DFT results

According to r2SCAN+rVV10, Sr (0001) on a KCl (100) substrate (remark: this method failed a lab check: work of separation) has a work of separation per unit area of 0.179 J m-2.

According to r2SCAN+rVV10, Pnnm InS(101) on P63mc InN(10-10) has a work of separation per unit area of 1.50 J m-2, a closest atomic contact across the interface of 2.17 Å and an interface dipole of 0.914 eV.

At the r2SCAN+rVV10 level, RbLaS2 (10-14) on a Si (110) substrate shows a work of separation per unit area of 0.787 J m-2, a closest atomic contact across the interface of 2.20 Å and an interface dipole of -2.13 eV.

At the r2SCAN+rVV10 level, ZrTe (10-11) on a MgF2 (100) substrate, lattice match 4 (remark: this method failed a lab check: work of separation) shows a work of separation per unit area of 0.660 J m-2.